Calculated properties

Crystal & Symmetry & System & Functional & Remark & Electron work function [eV] \\
\hline
ScYSb2 & No. 59 & (010)-oriented surface, 12.0 Å thick layer & r2SCAN & - & 4.13 \\
Ta2S3 & - & (110) film, about 11 Å thick, with Nb for the outermost Ta & PBEsol & - & 3.37 \\
Ti2ZnAl3 & P63/mmc & (10-10) surface, 4.4 Å film & r2SCAN+rVV10 & - & 4.21 \\
In5AgAu3 & No. 119 & (100)-oriented surface, 6.9 Å thick layer & HSE06 & - & 4.18 \\
AgRu5Y6 & No. 71 & (001)-oriented surface, 21.5 Å thick layer & PBEsol & - & 3.64 \\
V5Al3 & I4/mmm & (100) surface, 7.3 Å film & HSE06 & - & 4.54 \\
InAg2Au3 & No. 187 & (11-20)-oriented surface, 4.4 Å thick layer & HSE06 & doubtful & 4.75 \\
AlPt2Mg & No. 139 & (100)-oriented surface, 8.2 Å thick layer & HSE03+SOC & - & 4.49 \\
GeSbTe3 & - & lead at the antimony position in a sheet, 1-in-8 replacement & HSE06 & - & 5.14 \\
Fe4CoPt3 & I4/mmm & (100) surface, 7.5 Å film & HSE06 & doubtful: the cells may be in different spin or electronic states, so their differences needn't come from the stated change & 4.61 \\
BaMgIn3 & - & (100) film, about 7 Å thick, with Ga for the outermost In & r2SCAN & - & 3.22 \\
Sr6Rh2Ag & P-31m & (11-20) surface, 14.7 Å film & r2SCAN & - & 2.37 \\
Ni3Pt2Fe3Mn2 & No. 99 & (110)-oriented surface, 5.5 Å thick layer & HSE06 & not the ground state & 4.42 \\
In3Pd2Mg2 & No. 12 & (100)-oriented surface, 4.6 Å thick layer & MS1 & - & 3.89 \\
IrGe2 & No. 225 & (110)-oriented surface, 16.7 Å thick layer & HSE06 & - & 4.72 \\
NbWMo4 & Cmm2 & (100) surface, 9.5 Å film & mBEEF & - & 3.95 \\
TiY5N6 & No. 12 & (010)-oriented surface, 15.1 Å thick layer & r2SCAN & - & 2.78 \\
MoTi2HfN4 & No. 164 & (11-20)-oriented surface, 4.4 Å thick layer & HSE06 & - & 3.34 \\
CrMoV2 & No. 123 & (110)-oriented surface, 6.3 Å thick layer & r2SCAN+rVV10 & - & 4.86 \\
CuZrSi2 & No. 129 & (100)-oriented surface, 7.4 Å thick layer & r2SCAN & - & 4.37 \\
Cu2MoBr6 & - & Cl substituting for Br in a sheet, 1 in 24 & PBEsol & - & 5.53 \\
V4MoPt5 & P4/mmm & (110) surface, 5.7 Å film & r2SCAN & - & 4.75 \\
Nb2Y2C3 & No. 12 & (110)-oriented surface, 9.7 Å thick layer & HISS+SOC & - & 2.33 \\
MoZrSi & No. 62 & (001)-oriented surface, 12.3 Å thick layer & MS-B86bl & - & 3.93 \\